We ran r²SCAN on a neutral Cs-site vacancy in orthorhombic CsCaCl$_{3}$ (cesium calcium chloride) in Cmmm, orthorhombic (biaxial ε$_{∥}$ = -1.5%, (110) plane in the ordered lattice's basis, cell size 30 atoms, μ$_{i}$ at pure-element values) (remark: doubtful: it includes the strain energy of another functional's geometry) and found that its defect formation energy is 6.16 eV.